First-principles data

α-cristobalite SiO2(101) surface with a single-silanol density of 4.9 nm⁻², reaction Sn-O-H* + HfCl4 → Sn-O-HfCl3* + HCl (next cycle's ligand exchange; following O-H* + SnCl4 → O-SnCl3* + HCl and then O-SnCl3* + H2O → O-SnCl2(OH)* + HCl and then O-SnCl2(OH)* + H2O → O-SnCl(OH)2* + HCl and then O-SnCl(OH)2* + H2O → O-Sn(OH)3* + HCl; the grafted Sn is bonded to one O and one OH of the surface), 1.63 nm² supercell / r2SCAN+rVV10 / difference in zero-point energy between the transition state and the adsorbed state: -0.13 eV / zero-point energy correction to the transition-state energy relative to the separated reactants: -0.08 eV / zero-point energy correction to the adsorption energy before reaction: 0.04 eV / change in the reaction energy on including ZPE, for separated reactants going to separated products: -0.12 eV
rutile TiO2 with 2 Al for Ti and 1 O vacancy in 16 formula units, lowest arrangement found, (101) film clamped to the lattice of MoO2, space group P1, the ideal rutile cell's axes / r2SCAN+rVV10 (remark: not checked against measurements; the rutile cell can't hold a distortion that may lower it; for one orientation of the dopants) / a: 4.622 Å / b-axis lattice constant: 4.848 Å / lattice parameter c: 2.910 Å / volume per formula unit: 32.55 Å³ / maximum deviation from 90° of the angles between lattice vectors: 3.0 degrees